Calculated properties

We ran DFT (PBEsol) on tetragonal ordered W$_{0.5}$Mo$_{0.5}$O$_2$ (space group P$\bar{4}$2$_1$m, no. 113) and found that its density of states N(E) averaged over approximately E$_F$ ± 0.4 eV is 0.261 states/eV per atom.

We ran PBE0@PBE on hexagonal Ge$_2$Sb$_2$Te$_5$ (strained +1.8% in shear between [11$\bar{2}$0] and [0001]) (remark: doubtful: the k-points may have missed a band edge, or a crossing of bands) and found that its theoretical minimum vertical band gap is 1.033 eV. In the lab, unstrained Ge2Sb2Te5 (hexagonal, P-3m1) shows an optical gap of 0.5 eV.